Computed values

Q: What does transition-state theory on r2SCAN+rVV10 (no better than guessing on published processes) give for the initial uptake of HfCl4 after the inhibitor thiophene (100 Pa; a full layer wherever it stays) on W(110) (clean) vs. a-SiO₂ (4.1 OH nm⁻²) (precursor at 10 Pa) (remark: this method missed its lab check on sticking probabilities; first steps on ideal surfaces, not a film's selectivity; one patch of a glass that a learned potential made; the limits are for a further step that takes 1 s or no time; the slab has a lower form; this approach missed its lab check on selectivity; uptake on W(110) is rough)?
A: The lower limit of log10 of the uptake rate on W(110) over that on SiO2 (150 °C) is -11.1, the lower limit of log10 of the uptake rate on W(110) over that on SiO2 (250 °C) is -12.4, the lower limit of log10 of the uptake rate on W(110) over that on SiO2 (350 °C) is -13.3, the upper limit of log10 of the uptake rate on W(110) over that on SiO2 (150 °C) is 0.0, the upper limit of log10 of the uptake rate on W(110) over that on SiO2 (250 °C) is -0.1 and the upper limit of log10 of the uptake rate on W(110) over that on SiO2 (350 °C) is -0.4.